PuS2Cl2 [C2/m, no. 12] / r2SCAN+rVV10 / band centre from the valence band top (filled shells, Cl 3p): -3.00 eV
Al2SbSe4 [P4/nnc, no. 126] / r2SCAN+rVV10 / band centre from the valence band top (filled shells, Se 4p): -2.35 eV
Cu2InGaSe4 [I-42m] / r²SCAN / band centre from the valence band top (filled shells, Ga 4s): -7.88 eV / electrons per atom (filled shells, Ga 4p): 1.7 / electrons per atom (filled shells, Se 4p): 4.6 / band centre from the valence band top (filled shells, Se 4p): -3.82 eV
AgUI6 [P-31m, no. 162] / r2SCAN+rVV10 / band centre from the valence band top (filled shells, I 5p): -1.84 eV
LiAgNpCl6 [P-31c, no. 163] / r2SCAN+U / band centre from the valence band top (filled shells, Cl 3p): -2.26 eV
Rb2SiTe3 [C2/m, no. 12] / r2SCAN+rVV10 / band centre from the valence band top (filled shells, Te 5p): -1.51 eV
Rb3NaNp2Se6 [C2/m] / r2SCAN+rVV10 / band centre from the valence band top (filled shells, Se 4p): -1.39 eV
SbAt3Cl8 [P-1] / r2SCAN+rVV10 / band centre from the valence band top (filled shells, Cl 3p): -2.84 eV
CsCdNpI6 [C2, no. 5] / r2SCAN+U / band centre from the valence band top (filled shells, Np 5f): -0.50 eV / electrons per atom (filled shells, I 5p): 5.5 / band centre from the valence band top (filled shells, I 5p): -1.61 eV
Cs2PuI4Br2 [C2/m] / r2SCAN+U / band centre from the valence band top (filled shells, I 5p): -1.05 eV / electrons per atom (filled shells, Br 4p): 5.4 / band centre from the valence band top (filled shells, Br 4p): -1.66 eV
Na2Pa2Te5 [Cmce, no. 64] / r2SCAN+rVV10 / band centre from the valence band top (filled shells, Te 5p): -2.80 eV
CsBiSnTe3 [P21/m] / r2SCAN+rVV10 / band centre from the valence band top (filled shells, Sn 5s): -6.45 eV / electrons per atom (filled shells, Sn 5p): 2.2 / electrons per atom (filled shells, Te 5s): 1.8 / band centre from the valence band top (filled shells, Te 5s): -10.70 eV / electrons per atom (filled shells, Te 5p): 4.5 / band centre from the valence band top (filled shells, Te 5p): -2.06 eV
CmI2Cl [C2/m, no. 12] / r2SCAN+rVV10 / band centre from the valence band top (filled shells, Cl 3p): -2.86 eV
Cs2Ba2US6 [C2/m] / r2SCAN+rVV10 / band centre from the valence band top (filled shells, U 5f): -0.92 eV / electrons per atom (filled shells, S 3p): 4.9 / band centre from the valence band top (filled shells, S 3p): -1.26 eV
HgGe2I4 [R-3m, no. 166] / r2SCAN+rVV10 / band centre from the valence band top (filled shells, I 5p): -2.32 eV
Rb2Ag2ZrSe3S [P1, no. 1] / r2SCAN+rVV10 / band centre from the valence band top (filled shells, Se 4p): -2.03 eV / electrons per atom (filled shells, S 3p): 4.8 / band centre from the valence band top (filled shells, S 3p): -2.39 eV
KGdGeSe4 [P21, no. 4] / r2SCAN+rVV10 / band centre from the valence band top (filled shells, Ge 4s): -9.41 eV / electrons per atom (filled shells, Ge 4p): 2.3 / electrons per atom (filled shells, Se 4p): 4.6 / band centre from the valence band top (filled shells, Se 4p): -1.85 eV
Ba2NpI8 [C2/m] / r2SCAN+U / band centre from the valence band top (filled shells, I 5p): -1.22 eV
RbLi2InCl6 [R-3] / r2SCAN+rVV10 / band centre from the valence band top (filled shells, Cl 3p): -1.04 eV
indium selenide iodide (InSeI) [P3m1, no. 156] / r2SCAN+rVV10 / band centre from the valence band top (filled shells, I 5p): -1.73 eV
K2NaLaBr6 [P21/c, no. 14] / r2SCAN+rVV10 / band centre from the valence band top (filled shells, Br 4p): -0.78 eV
Cd2As3I [C2/c, no. 15] / r2SCAN+rVV10 / band centre from the valence band top (filled shells, I 5p): -2.51 eV
Rb3AlSb2 [Ibam, no. 72] / r2SCAN+rVV10 / band centre from the valence band top (filled shells, Sb 5p): -1.28 eV
In5S5Cl [P21/m] / r²SCAN / band centre from the valence band top (filled shells, Cl 3p): -3.28 eV